First-principles data

F diffusion within the Σ5 symmetric tilt grain boundary with (210) boundary plane and [001] tilt axis in fcc Ir by RPBE (remark: the same calculation in r2SCAN missed its lab check) → migration barrier of the F_Ir–V_Ir complex in the [001] direction 1.68 eV, migration barrier of the F_Ir–V_Ir complex in the [1-20] direction 1.99 eV, Em(F_i) along [001] 0.95 eV, Em(F_i) along [1-20] 1.07 eV